Simulation summary

Crystal, System, Method, Remark, Result
amorphous In-Ga-O with In:Ga = 1:5, "Ga atom (with a share of the trapped electrons; neighbours O at 1.92, 1.92 and 1.97 Å; nearest metal Ga at 2.50 Å; 1.87 Å from the defect) at an O vacancy (charge 0; the missing O was bonded to 4 Ga; nearest metals Ga at 1.9 Å, Ga at 1.9 Å, Ga at 2.4 Å, Ga at 2.8 Å and Ga at 3.1 Å)", DFT-r2SCAN, such values missed their lab check; a learned potential made the glass; includes a lasting rearrangement of the glass, ⁷¹Ga QCC (C_Q) -26.8 MHz; EFG asymmetry parameter η 0.79
amorphous In-Ga-Zn-O (In:Ga:Zn = 1:3:6), "Ga atom (with a share of the trapped electrons; neighbours O at 1.88, 1.92 and 1.93 Å; nearest metal Zn at 2.51 Å; 1.66 Å from the defect) at an O vacancy holding one H (charge -1; as H on metal; the missing O was bonded to 1 In, 1 Ga and 2 Zn; nearest metals Zn at 1.5 Å, Ga at 1.7 Å, Zn at 2.0 Å, In at 2.6 Å and Ga at 3.5 Å)", DFT-r2SCAN, "such values missed their lab check; a learned potential made the glass; metals trap two of the electrons, and in HSE06 such forms are almost never as stable as charge +1", ⁷¹Ga QCC (C_Q) -20.8 MHz; EFG asymmetry parameter η 0.84
amorphous Ga-Zn-O with Ga:Zn = 1:1, "Ga atom (bonded to 4 O at 1.82 to 1.89 Å), pristine, quenched model 8", r2SCAN with semicore states, such values missed their lab check; a learned potential made the glass, ⁷¹Ga QCC (C_Q) 20.3 MHz
amorphous In-Ga-Zn-O (In:Ga:Zn = 2:3:1), "Ga atom (bonded to 5 O at 1.87 to 2.15 Å), pristine, quenched model 7", LAK on r2SCAN geometries, such values missed their lab check; a learned potential made the glass, ⁷¹Ga QCC (C_Q) 30.0 MHz
amorphous Ga-Zn oxide (Ga:Zn = 5:1), "Ga atom (bonded to 5 O at 1.84 to 2.12 Å), defect-free, quenched sample 5", LAK on r2SCAN geometries, such values missed their lab check; a learned potential made the glass, ⁷¹Ga QCC (C_Q) -23.8 MHz
amorphous Ga-Zn oxide (Ga:Zn = 2:1), "Ga atom (bonded to 5 O at 1.88 to 2.01 Å), defect-free, quenched sample 4", r2SCAN with semicore states, such values missed their lab check; a learned potential made the glass, ⁷¹Ga QCC (C_Q) 16.4 MHz
amorphous In-Ga-O with In:Ga = 1:2, "Ga atom (bonded to 4 O; 3.67 Å from the defect) at an O vacancy (charge +2; the missing O was bonded to 2 In and 1 Ga; nearest metals In at 2.2 Å, In at 2.3 Å, Ga at 2.8 Å, Ga at 3.3 Å and Ga at 3.5 Å)", LAK on r2SCAN geometries, such values missed their lab check; a learned potential made the glass; includes a lasting rearrangement of the glass, ⁷¹Ga QCC (C_Q) 29.4 MHz
amorphous InGaZnO4 quenched at 3 K/ps, "Ga atom (bonded to 4 O; 2.26 Å from the defect) at an O vacancy holding two H (charge +2; as one H on metal and a hydroxyl; the missing O was bonded to 2 In and 2 Zn; nearest metals In at 2.1 Å, In at 2.1 Å, Zn at 2.2 Å, Zn at 2.5 Å and Ga at 3.4 Å)", HSE06 on r2SCAN geometries, such values missed their lab check; a learned potential made the glass, ⁷¹Ga QCC (C_Q) 22.3 MHz
amorphous In-Ga-Zn-O (In:Ga:Zn = 3:1:2), "Ga atom (bonded to 5 O; to 4 O without the defect; 2.29 Å from the defect) at interstitial H (charge +1; as a hydroxyl; nearest metals Ga at 2.3 Å, In at 2.7 Å, In at 2.7 Å, In at 2.9 Å and In at 2.9 Å)", HSE06 on r2SCAN geometries, such values missed their lab check; a learned potential made the glass; includes a lasting rearrangement of the glass, ⁷¹Ga QCC (C_Q) -9.3 MHz
amorphous In-Ga-O with In:Ga = 2:1, "Ga atom (bonded to 4 O; to 5 O without the defect; 2.59 Å from the defect) at an O vacancy (charge +2; the missing O was bonded to 1 In and 2 Ga; nearest metals Ga at 2.6 Å, In at 2.7 Å, In at 2.9 Å, Ga at 2.9 Å and Ga at 3.5 Å)", LAK on r2SCAN geometries, such values missed their lab check; a learned potential made the glass; includes a lasting rearrangement of the glass, ⁷¹Ga QCC (C_Q) 14.9 MHz
Ga2O3 in the amorphous state, "Ga atom (with a share of the trapped electrons; neighbours O at 1.93, 1.96, 1.98 and 1.98 Å; nearest metal Ga at 2.53 Å; 1.55 Å from the defect) at an O vacancy (charge 0; the missing O was bonded to 3 Ga; nearest metals Ga at 1.4 Å, Ga at 1.5 Å, Ga at 2.3 Å, Ga at 3.3 Å and Ga at 3.3 Å)", HSE06 on r2SCAN geometries, such values missed their lab check; a learned potential made the glass, ⁷¹Ga QCC (C_Q) 7.5 MHz; EFG asymmetry parameter η 0.25
amorphous Ga-Zn-O with Ga:Zn = 1:2, "Ga atom (bonded to 5 O; 3.47 Å from the defect) at an O vacancy (charge 0; the missing O was bonded to 1 Ga and 2 Zn; nearest metals Ga at 1.5 Å, Zn at 1.5 Å, Zn at 2.1 Å, Ga at 3.2 Å and Zn at 3.4 Å)", HSE06 on r2SCAN geometries, such values missed their lab check; a learned potential made the glass, ⁷¹Ga QCC (C_Q) 27.0 MHz
amorphous In-Ga-Zn-O (In:Ga:Zn = 1:4:1), "Ga atom (bonded to 5 O; 2.63 Å from the defect) at interstitial H (charge +1; as a hydroxyl; nearest metals Ga at 2.5 Å, Ga at 2.6 Å, Ga at 2.6 Å, Ga at 3.1 Å and Ga at 3.2 Å)", DFT-r2SCAN, such values missed their lab check; a learned potential made the glass, ⁷¹Ga QCC (C_Q) 22.0 MHz; EFG asymmetry parameter η 0.27
amorphous In-Ga-Zn-O (In:Ga:Zn = 1:2:1), "Ga atom (bonded to 4 O; 2.52 Å from the defect) at interstitial H (charge +1; as a hydroxyl; nearest metals Ga at 2.5 Å, Ga at 2.5 Å, Zn at 2.9 Å, In at 3.0 Å and In at 3.9 Å)", HSE06 on r2SCAN geometries, such values missed their lab check; a learned potential made the glass, ⁷¹Ga QCC (C_Q) 21.9 MHz
amorphous In-Ga-Zn oxide (In:Ga:Zn = 3:2:1), "Ga atom (bonded to 4 O at 1.80 to 1.89 Å), defect-free, quenched sample 5", r2SCAN with semicore states, "such values missed their lab check; a learned potential made the glass; the sign means little, as η is near 1", ⁷¹Ga QCC (C_Q) -24.4 MHz
amorphous In-Ga-Zn-O (In:Ga:Zn = 3:1:1), "Ga atom (bonded to 4 O at 1.78 to 1.88 Å), pristine, quenched model 6", LAK on r2SCAN geometries, such values missed their lab check; a learned potential made the glass, ⁷¹Ga QCC (C_Q) 12.7 MHz